surface reaction AlH(CH<sub>3</sub>)Br* → AlH(CH<sub>3</sub>)* + Br* on the Al-terminated γ-TiAl(110) surface; RPBE//rev-vdW-DF2; activation barrier from the adsorbed reactant: 0.16 eV; energy of the transition state relative to the gas-phase reactant: -1.06 eV
Al(N(CH<sub>3</sub>)<sub>2</sub>)2(MeC(NMe)2)* dissociation to Al(N(CH<sub>3</sub>)<sub>2</sub>)(MeC(NMe)2)* + N(CH<sub>3</sub>)<sub>2</sub>* on Al/Sc-terminated Al<sub>3</sub>Sc(111), Me-amd: N,N'-dimethylacetamidinate; r2SCAN+rVV10//rev-vdW-DF2 (remark: this method puts whole depositions too far uphill); reaction energy (each species adsorbed separately): -0.41 eV
aqueous cleavage of the Zn-O bond of Zn(OH)(H2O)2-OZn(OH)(H2O)2 (a cluster model of an oxide of In, Ga, Zn or Sn, such as IGZO or ITO) by HF2⁻ with NH4⁺, 3 further explicit waters, etchant at 1 mol/L, its parts already together, a path on which the metal first binds the new group; r2SCAN-D4/SMD//B3LYP-D4 (remark: this method missed its lab check; the metal has fewer neighbors than in many solids, so may react far more easily than its film; the metal may hold too few waters; ωB97M-V's barriers on metals are below measured ones; forms with a further bridge, which can be much lower, were left out); Gibbs energy barrier at 25 °C (largest rise from the reactants or any minimum reached first, even off the path): 36.5 kJ/mol; log10 of the Eyring rate per bond in s⁻¹ (25 °C, 1 mol/L of preassociated etchant): 6.4
Al,Ta-codoped polar orthorhombic ZrO<sub>2</sub> (Pca2₁) with 6.25% Al and 6.25% Ta on the cation sites, stress-free, one quasi-random Zr28Al2Ta2O64 cell, uniform polarization reversal with oxygen crossing the cation planes, through Pbcm; DFT (LDA) (remark: not checked against measurements); switching barrier: 122.8 meV per formula unit; energy of the reversed state relative to the start, with the dopants left in place: 2.9 meV per formula unit; spontaneous polarization (half the charge switched along c): 72.3 μC/cm²
H-covered 4H-SiC(0001) with bilayer steps, apart from the reacting sites, reaction N2(g) → N2* (addition to dangling bonds; one N atom bonds to each site) at two neighbouring atoms of a step's edge (bare C and bare C), 2.62 nm² cell; transition-state theory on RPBE//r2SCAN+rVV10 (remark: r2SCAN+rVV10 missed its lab check on barriers; a spin crossing wasn't calculated; its electronic state is in doubt); log10 of the rate of crossing the barrier in s⁻¹ (from the gas at 1 Torr, per free site, 1100 °C): -1.6; log10 of the rate of crossing the barrier in s⁻¹ (from the gas at 1 Torr, per free site, 1350 °C): -0.8; log10 of the rate of crossing the barrier in s⁻¹ (from the gas at 1 Torr, per free site, 1600 °C): -0.1
clean Pt(111), acetylacetone (enol) adsorbed, 1.07 nm² cell, gas at 10 Pa; transition-state theory on optB88-vdW//r2SCAN+rVV10 (remark: not checked against measurements; its electronic state is in doubt); log10 of the equilibrium fractional coverage by the intact molecule, ignoring reactions (250 °C): -4.6
amorphous multicomponent oxide with In, Ga and Zn cations in a mole ratio of 1:3:2, Ga atom (bonded to 4 O; 3.23 Å from the defect) at interstitial H (charge -1; as H on metal; nearest metals Zn at 1.6 Å, In at 2.1 Å, Ga at 2.4 Å, Ga at 3.1 Å and Ga at 3.2 Å); DFT (r2SCAN) (remark: such values missed their lab check; a learned potential made the glass; usually not the lowest form at this charge; includes a lasting rearrangement of the glass); quadrupole coupling C_Q of ⁷¹Ga: 18.6 MHz; field-gradient asymmetry η: 0.77
5-layer stack of WSe2 in AbA CaC AcA CaC AcA stacking, sites lettered from the bottom, anions in capitals; r2SCAN+rVV10 (remark: not checked against measurements); conduction band minimum relative to the vacuum above (at 0.53 of the way from Γ to K): -3.847 eV; share of the conduction band minimum on layer 1 from the bottom: 4 %; share of the conduction band minimum on layer 2 from the bottom: 21 %; share of the conduction band minimum on layer 3 from the bottom: 35 %; share of the conduction band minimum on layer 4 from the bottom: 29 %; share of the conduction band minimum on layer 5 from the bottom: 10 %
freestanding (110)-oriented monoclinic HfO<sub>2</sub> (P21/c) thin film with a thickness of 8 cation layers, with 1 NH3 taken up on each face per 38 Å² cell; r2SCAN+rVV10 (remark: the same calculation in HSE06 missed its lab check; sensitive to the arrangement of H; the k-mesh can miss a band edge); ionisation energy (from the bulk band edge, mean of both faces): 4.86 eV
the aqueous cleavage of the Si-O bond of Si(CH3)3-OSi(CH3)3 by OH⁻, 3 further explicit waters, etchant at 1 mol/L, associative path; LC-ωPBE-D3(BJ)/SMD//B3LYP-D4 (remark: this method missed its lab check; the change with temperature is unreliable); log10 of the Eyring rate per bond in s⁻¹ (80 °C, 1 mol/L of etchant): -2.5
the reactant complex of the gas-phase reaction MoO2Br2 + SiH(OSiH3)3 → MoO2(Si(OSiH3)3)Br + HBr, singlet; second reactant: a molecular model of a hydride; surface modeled: silica; r2SCAN-D4//ωB97X-D3(BJ) (remark: not checked against measurements); enthalpy at 298 K relative to the separated reactants: -24.2 kJ/mol
CdTe [F-43m], intrinsic stacking fault on (111), under 2% compressive biaxial strain in the plane; PBEsol on r2SCAN geometries (remark: not checked against measurements); fault energy: 9.0 mJ/m²
amorphous multicomponent oxide with In, Ga and Zn cations in a mole ratio of 2:2:1, O atom (neighbours In at 2.08 Å (which has 5 O), In at 2.13 Å (5 O), In at 2.13 Å (6 O)), defect-free, quenched sample 1, 1 eV broadening, energy scale calibrated to ZnO's measured peak; r2SCAN with a full core hole (remark: not checked against measurements; a learned potential made the glass); peak cross-section of the O K-edge absorption (1st of 2 peaks): 1.00 Mb; peak cross-section of the O K-edge absorption (2nd of 2 peaks): 0.70 Mb
AlBr<sub>3</sub>(ads) → AlBr<sub>2</sub>(ads) + Br(ads) on the W(110) surface; RPBE//rev-vdW-DF2 (remark: this method puts whole depositions too far uphill; a pose with a barely broken bond is lower; a bond is so stretched that an adsorbate may be little more than its pieces); reaction energy (each species adsorbed separately): -0.78 eV
gas-phase dissociation YH(OMe)2⁺ (rearranged) → YH(OMe)⁺ + OCH3; ωB97M-V//ωB97X-D3(BJ) (remark: not checked against measurements); dissociation energy at 0 K: 3.22 eV
second intermediate in the aqueous cleavage of the Ge-O bond of Ge(OH)3-OGe(OH)3 (a cluster model of GeO2) by HF with H3O⁺, 3 further explicit waters, etchant at 1 mol/L, its parts already together, associative path; at this point: adduct; ωB97M-V/SMD//B3LYP-D4; Ge-O Wiberg bond order (bond to the leaving group): 0.39; intrinsic atomic orbital charge on the central Ge: 1.80 e; intrinsic atomic orbital charge on the leaving O: -0.80 e; Ge-F Wiberg bond order (new bond): 0.54
SiGe (F-43m) with N replacing 3.7% of the Si atoms (8.7×10²⁰ cm⁻³), ordered alloy, periodic array of neutral dopants, at the undoped r2SCAN lattice, no spin-orbit coupling; LAK on r2SCAN geometries (remark: not checked against measurements; one dopant per cell can't show mixed charge states); number of free carriers per dopant in the host's bands: 0.00
amorphous multicomponent oxide with In, Ga and Zn cations in a mole ratio of 2:1:1, O atom (bonded to 1 In and 2 Ga; 2.78 Å from the defect) at an O vacancy holding two H (charge 0; as two H on metals; the missing O was bonded to 1 In, 1 Ga and 2 Zn; nearest metals In at 1.9 Å, Ga at 2.0 Å, Zn at 2.1 Å, Zn at 2.2 Å and Zn at 3.6 Å); LAK on r2SCAN geometries (remark: such values missed their lab check; a learned potential made the glass); quadrupole coupling C_Q of ¹⁷O: 4.62 MHz
PtAl [P213], free-standing 1.46 nm diameter [111] nanowire, 98 atoms per repeat, as Al49Pt49, 300 K, current along the wire; DFT (r2SCAN) (remark: not checked against measurements; the k-mesh may miscount a channel); ballistic conductance: 6.64 G₀; ballistic conductance per cross-sectional area: 0.306 ×10¹⁵ S/m²; ratio to the bulk's ballistic conductance per area: 1.52; ratio to the bulk's conductivity (at the same constant relaxation time): 0.795
F in the core of the Σ5 (001) CSL twist boundary in bcc Mo, interstitial, 1.01 solute atoms per nm²; PBEsol + Landauer transport (remark: the same calculation in r2SCAN missed its lab check on pure metals' clean boundaries; may not be converged); specific resistance added to the clean boundary's: 0.060 fΩ m²; specific resistance: 1.13 fΩ m²; mean electron reflection probability: 59.0 %; Landauer conductance per area: 0.5210 ×10¹⁵ S/m²
free-standing (001) slab of polar orthorhombic (Pca21) ZrO<sub>2</sub> with 6 cation layers, polar axis c, at +3% biaxial strain, with 1 × (OH⁻ added on the positive face and H⁺ added on the negative face) per 28 Å² cell; one-shot HSE06 on r2SCAN+rVV10 orbitals and geometries (remark: not checked against measurements); energy of the equally strained crystal that it was cut from relative to the bulk monoclinic (P21/c) phase without strain: 143.3 meV per cation
As on the Si site at the (111) twin boundary in MnP-type NiSi, substituting on the most open Si site, one solute atom per 1.14 nm²; DFT (r2SCAN) (remark: not checked against measurements); segregation energy from a substitutional site in bulk NiSi (negative if bound): -0.22 eV
rock salt GaN with Mg on 8.33% of the cation sites and O on 8.33% of the anion sites, stress-free, one quasi-random Ga44Mg4N44O4 cell; r2SCAN+rVV10 (remark: this method missed its lab check); energy relative to the wurtzite phase: 737.3 meV per formula unit
initially bare α-Al<sub>2</sub>O<sub>3</sub>(0001) slab carrying 2.9 adsorbed HCl per nm², 1.37 nm² cell; r2SCAN+rVV10; number of broken back bonds in the cell: 0.0
O loss from CH<sub>3</sub>NC(CH<sub>3</sub>)(O)NCH<sub>3</sub>* to give Me-amd* + O* on the Ir(111) facet, Me-amd: N,N'-dimethylacetamidinate; harmonic transition-state theory on RPBE//rev-vdW-DF2; log10 of the forward rate constant in s⁻¹ (200 °C): 8.4; log10 of the forward rate constant in s⁻¹ (300 °C): 9.2; log10 of the forward rate constant in s⁻¹ (400 °C): 9.7; log10 of the backward rate constant in s⁻¹ (300 °C, per site at unit coverages): 0.3
the gas-phase dissociative electron attachment e⁻ + ZrH → Zr + H⁻; PBE0-D3(BJ)//ωB97X-D3(BJ) (remark: not checked against measurements; a ground state's spin is unsure; an atom's spin-orbit lowering may be too small); thermochemical threshold energy at 0 K: 2.23 eV
the gas-phase reaction Si(NMe2)3(NSi2H6) → Si(NMe2)3 + NSi2H6, NSi2H6: disilylamido; a collision-limit estimate on PBE0-D3(BJ) (remark: not checked against measurements); log10 of an upper bound on the high-pressure rate constant in s⁻¹ (200 °C): -31.6; log10 of an upper bound on the high-pressure rate constant in s⁻¹ (300 °C): -22.4; log10 of an upper bound on the high-pressure rate constant in s⁻¹ (400 °C): -16.0
gas-phase reaction Ru(acac)2(cod) + NH3 → Ru(NH2)(acac)(cod) + Hacac, acac: acetylacetonato, cod: 1,5-cyclooctadiene; ωB97M-V//PBE0-D3(BJ) (remark: not checked against measurements); reaction enthalpy at 298 K: 139.4 kJ/mol; Gibbs energy of reaction at 298 K and 1 bar: 122 kJ/mol; Gibbs energy of reaction at 500 K and 1 bar: 108 kJ/mol; Gibbs energy of reaction at 700 K and 1 bar: 93 kJ/mol
intermediate of the gas-phase ligand exchange Ru(C2H5)Cp(CO)2 + AlH3 → RuH(C2H5)(CO)2 + AlH2Cp, singlet, with both the old and the new bonds; r2SCAN-D4//ωB97X-D3(BJ) (remark: not checked against measurements); enthalpy at 298 K relative to the separated reactants: -78.3 kJ/mol
Cl occupying the oxygen site in underdense a-InGaZnO<sub>4</sub> (ρ = 4.75 g cm⁻³), at an O site originally bonded to Zn at 2.06 Å, In at 2.07 Å, In at 2.09 Å; hybrid DFT (HSE06) (remark: a learned potential made the glass; not checked against measurements; one site in one model; the ion has left its site, so it's more like an interstitial near a neutral vacancy); transition level below conduction band (+1/-1): 0.04 eV
gas-phase electron-impact dissociative ionization TaHCl<sub>3</sub> + e⁻ → H⁺ + TaCl<sub>3</sub> + 2e⁻; CCSD(T)//ωB97X-D3(BJ) (remark: not checked against measurements; a ground state's spin is unsure); thermochemical threshold energy at 0 K: 16.39 eV
clean germanium-terminated silicon (001) surface, 2×1, reaction Bi (adatom) + Ge (top layer) → Bi (top layer) + Ge (adatom) (an adatom's exchange into the top layer), 2.36 nm² cell; transition-state theory on HSE06-D3(BJ)//r2SCAN+rVV10 (remark: not checked against measurements); log10 of the rate constant of crossing the barrier in s⁻¹ (400 °C): 6.6; log10 of the rate constant of crossing the barrier in s⁻¹ (600 °C): 8.0; log10 of the rate constant of crossing the barrier in s⁻¹ (800 °C): 8.9; log10 of the rate constant of crossing the barrier in s⁻¹ (1000 °C): 9.5